Computed values

gas-phase reaction ZnH(NEtMe) → ZnH(NHMe) + C2H4 by transition-state theory on CCSD(T)//PBE0-D3(BJ) (remark: not checked against measurements) → base-10 logarithm of the high-pressure limiting rate constant (in s⁻¹) at 200 °C -16.5, base-10 logarithm of the high-pressure limiting rate constant (in s⁻¹) at 300 °C -11.3, base-10 logarithm of the high-pressure limiting rate constant (in s⁻¹) at 400 °C -7.6
gas-phase reaction S(NEt2)2 → S(NHEt)(NEt2) + C2H4 by transition-state theory on PBE0-D3(BJ) (remark: not checked against measurements) → base-10 logarithm of the high-pressure limiting rate constant (in s⁻¹) at 200 °C -17.3, base-10 logarithm of the high-pressure limiting rate constant (in s⁻¹) at 300 °C -11.9, base-10 logarithm of the high-pressure limiting rate constant (in s⁻¹) at 400 °C -8.1
gas-phase reaction Ta(NEt2)5 → Ta(NHEt)(NEt2)4 + C2H4 by transition-state theory on PBE0-D3(BJ) (remark: not checked against measurements) → base-10 logarithm of the high-pressure limiting rate constant (in s⁻¹) at 200 °C -18.4, base-10 logarithm of the high-pressure limiting rate constant (in s⁻¹) at 300 °C -12.9, base-10 logarithm of the high-pressure limiting rate constant (in s⁻¹) at 400 °C -8.9
the gas-phase reaction Hf(NMe2)3(OEt) → HfH(NMe2)3 + MeCHO by transition-state theory on r2SCAN-D4//PBE0-D3(BJ) (remark: not checked against measurements; the saddle lies below the separated products; a lower saddle may have been missed) → base-10 logarithm of the high-pressure limiting rate constant (in s⁻¹) at 200 °C -10.9, base-10 logarithm of the high-pressure limiting rate constant (in s⁻¹) at 300 °C -6.7, base-10 logarithm of the high-pressure limiting rate constant (in s⁻¹) at 400 °C -3.8
gas-phase reaction Lu(OiPr)3 → Lu(OH)(OiPr)2 + propene by transition-state theory on ωB97M-V//PBE0-D3(BJ) (remark: not checked against measurements) → base-10 logarithm of the high-pressure limiting rate constant (in s⁻¹) at 200 °C -18.0, base-10 logarithm of the high-pressure limiting rate constant (in s⁻¹) at 300 °C -12.6, base-10 logarithm of the high-pressure limiting rate constant (in s⁻¹) at 400 °C -8.9
gas-phase reaction Li(OMe) → LiH + HCHO by transition-state theory on ωB97M(2)//PBE0-D3(BJ) (remark: not checked against measurements; the saddle lies below the separated products) → base-10 logarithm of the high-pressure limiting rate constant (in s⁻¹) at 200 °C -7.6, base-10 logarithm of the high-pressure limiting rate constant (in s⁻¹) at 300 °C -3.2, base-10 logarithm of the high-pressure limiting rate constant (in s⁻¹) at 400 °C -0.2
gas-phase reaction SiH2Br2 → SiHBr + HBr by transition-state theory on r2SCAN-D4//ωB97M-V (remark: not checked against measurements; the saddle lies below the separated products) → base-10 logarithm of the high-pressure limiting rate constant (in s⁻¹) at 200 °C -13.7, base-10 logarithm of the high-pressure limiting rate constant (in s⁻¹) at 300 °C -8.8, base-10 logarithm of the high-pressure limiting rate constant (in s⁻¹) at 400 °C -5.3
gas-phase reaction P(NEt2)3 → PH(NEt2)2 + EtN=CHMe by transition-state theory on CCSD(T)//PBE0-D3(BJ) (remark: not checked against measurements) → base-10 logarithm of the high-pressure limiting rate constant (in s⁻¹) at 200 °C -15.5, base-10 logarithm of the high-pressure limiting rate constant (in s⁻¹) at 300 °C -10.4, base-10 logarithm of the high-pressure limiting rate constant (in s⁻¹) at 400 °C -6.8
the gas-phase reaction GeCl3(NEtMe) → GeHCl3 + MeN=CHMe by transition-state theory on ωB97M-V//PBE0-D3(BJ) (remark: not checked against measurements) → base-10 logarithm of the high-pressure limiting rate constant (in s⁻¹) at 200 °C -17.5, base-10 logarithm of the high-pressure limiting rate constant (in s⁻¹) at 300 °C -12.1, base-10 logarithm of the high-pressure limiting rate constant (in s⁻¹) at 400 °C -8.3
gas-phase reaction Ga(OEt)3 → Ga(OH)(OEt)2 + C2H4 by transition-state theory on ωB97M(2)//PBE0-D3(BJ) (remark: not checked against measurements) → base-10 logarithm of the high-pressure limiting rate constant (in s⁻¹) at 200 °C -14.6, base-10 logarithm of the high-pressure limiting rate constant (in s⁻¹) at 300 °C -9.5, base-10 logarithm of the high-pressure limiting rate constant (in s⁻¹) at 400 °C -6.0
gas-phase reaction AsH2(NHMe) → AsH3 + HN=CH2 by transition-state theory on ωB97M-V//PBE0-D3(BJ) (remark: not checked against measurements) → base-10 logarithm of the high-pressure limiting rate constant (in s⁻¹) at 200 °C -18.2, base-10 logarithm of the high-pressure limiting rate constant (in s⁻¹) at 300 °C -12.7, base-10 logarithm of the high-pressure limiting rate constant (in s⁻¹) at 400 °C -8.9
gas-phase reaction InH2Me → InH + CH4 by transition-state theory on PBE0-D3(BJ) (remark: not checked against measurements) → base-10 logarithm of the high-pressure limiting rate constant (in s⁻¹) at 200 °C -11.6, base-10 logarithm of the high-pressure limiting rate constant (in s⁻¹) at 300 °C -7.2, base-10 logarithm of the high-pressure limiting rate constant (in s⁻¹) at 400 °C -4.1
gas-phase reaction Ti(NMe2)3(NEt2) → Ti(NHEt)(NMe2)3 + C2H4 by transition-state theory on ωB97M(2)//PBE0-D3(BJ) (remark: not checked against measurements) → base-10 logarithm of the high-pressure limiting rate constant (in s⁻¹) at 200 °C -17.3, base-10 logarithm of the high-pressure limiting rate constant (in s⁻¹) at 300 °C -12.0, base-10 logarithm of the high-pressure limiting rate constant (in s⁻¹) at 400 °C -8.2
gas-phase reaction AlH2(NEtMe) → AlH + HNEtMe by transition-state theory on PBE0-D3(BJ) (remark: not checked against measurements) → base-10 logarithm of the high-pressure limiting rate constant (in s⁻¹) at 200 °C -16.3, base-10 logarithm of the high-pressure limiting rate constant (in s⁻¹) at 300 °C -11.2, base-10 logarithm of the high-pressure limiting rate constant (in s⁻¹) at 400 °C -7.6
the gas-phase reaction Sn(iBu)4 → SnH(iBu)3 + Me2C=CH2 by transition-state theory on r2SCAN-D4//PBE0-D3(BJ) (remark: not checked against measurements) → base-10 logarithm of the high-pressure limiting rate constant (in s⁻¹) at 200 °C -16.6, base-10 logarithm of the high-pressure limiting rate constant (in s⁻¹) at 300 °C -11.3, base-10 logarithm of the high-pressure limiting rate constant (in s⁻¹) at 400 °C -7.6
gas-phase reaction AlCl2(NEtMe) → AlCl2(NHMe) + C2H4 by transition-state theory on ωB97M-V//PBE0-D3(BJ) (remark: not checked against measurements) → base-10 logarithm of the high-pressure limiting rate constant (in s⁻¹) at 200 °C -21.7, base-10 logarithm of the high-pressure limiting rate constant (in s⁻¹) at 300 °C -15.6, base-10 logarithm of the high-pressure limiting rate constant (in s⁻¹) at 400 °C -11.2